| Crystal | Space group | System | Theory | Remark | Result | lab value |
|---|---|---|---|---|---|---|
| rock salt sodium bromide | Fm-3m | biaxially strained by -3.6% in the (001) plane, cell otherwise fixed | AM05 | - | calculated min. direct gap 4.328 eV | unstrained NaBr (NaCl structure, Fm-3m): band gap = 7.5 eV (approximate value) |
| WNbS3Se | - | sheet | GFN1-xTB (tight binding) | - | average DOS within approximately ±0.2 eV of the Fermi level 0.758 states/eV per atom; mean in-plane stiffness (2D Young's modulus) 68.83 N/m | - |
| zirconium tantalum aluminum carbide (ZrTa8AlC6) | P-6m2 | -0.8% biaxial strain parallel to (0001) | DFT (PBEsol) | - | average DOS within approximately ±0.4 eV of the Fermi level 0.379 states/eV per atom; energy difference ΔE with respect to the unstrained lattice 2.823 meV atom⁻¹; avg. in-plane stress (+ = tension) -4.343 GPa | - |
| TiVS3Se | P3m1 | - | HSE06 hybrid DFT | - | magnetization M 0.2 Bohr magnetons per atom | - |
| MgCdS2 | R-3m | +1.5% biaxial strain in the (0001) plane, other dimensions held | DFT (PBE) | - | average electron effective mass 0.28 m_0 | - |
| MgCuZn intermetallic | Imma | -0.8% biaxial strain parallel to (001) | DFT (PBEsol) | - | longest Mg bond length in the first coordination shell 3.081 Å; out-of-plane strain ε_⊥ for the (001) orientation 0.615 % | - |
| tantalum molybdenum arsenide (TaMo3As4) | P-6m2 | [0001] axis strained uniaxially by +1% | DFT (PBE) | - | cell volume per atom 17 Å³/atom | - |
| TlGaTe2 (thallium gallium telluride) | I4/mcm | [001] axis strained uniaxially by -1.5% | MACE-MPA-0 (machine-learned potential) | - | energy difference ΔE with respect to the unstrained lattice 1.432 meV atom⁻¹; uniaxial stress (+ tensile, − compressive) -0.931 GPa | - |
| Mg5Co9P7 | P-6 | - | PET-OMat-S (machine-learned potential) | - | cell volume per atom 13 Å³/atom | - |
| Cd3PSb | Pmm2 | - | PET-MAD-S 1.6 (machine-learned potential) | - | formation energy from the elements 0.0 eV atom⁻¹ | - |
| InGa5AsSb5 | Cm | - | r2SCAN meta-GGA | - | a-axis lattice constant 18.85 Å; unit cell dimension b 4.338 Å; cell parameter along the c axis 8.691 Å; D_calc 5.511 g/cm³; ⟨d_NN⟩ 2.609 Å; lattice angle β of the conventional cell 103.3 deg | - |
| chromium niobium sulfide (CrNbS4) | Cmmm | biaxially strained by -2.25% in the (001) plane, cell otherwise fixed | DFT-LDA | - | average DOS within approximately ±0.2 eV of the Fermi level 0.557 states/eV per atom; spin polarization near the Fermi level 13.91 %; largest atomic spin magnetic moment 1.935 Bohr magnetons | - |
| Ga2TeSe | - | isolated sheet | DFT (PBEsol) | - | hole effective mass m_h* harmonically averaged over directions 0.185 m_0; mean in-plane stiffness (2D Young's modulus) 63.33 N/m | - |
| gold indium oxide (AuInO2) | P63/mmc | [11-20] axis strained uniaxially by -2.4% | DFT-LDA | doubtful | average DOS within approximately ±0.2 eV of the Fermi level 0.067 states/eV per atom | - |
| HfMo5CN5 | P3m1 | - | r2SCAN meta-GGA | - | cell volume per atom 10 Å³/atom | - |
| ScZn2Te3F | P-6m2 | - | LAK | - | calculated VBM–CBM gap 0.2 eV | - |